compound & symmetry & theory & result \\
\hline
Ce2Ir5B2 & R-3m & r2SCAN & unscreened plasma energy of free electrons 1.68 eV; least unscreened plasma energy over polarisations 1.60 eV; lowest plasmon 13.99 eV; sunlight absorbed by an opaque piece 40 %; daylight through a 10 nm film 15 %; width of hyperbolic range 0.00 eV \\
MgSiB & R3m & r2SCAN & unscreened plasma energy of free electrons 6.44 eV; least unscreened plasma energy over polarisations 5.83 eV; lowest plasmon 17.43 eV; interband onset 1.45 eV; sunlight absorbed by an opaque piece 44 %; daylight through a 10 nm film 42 % \\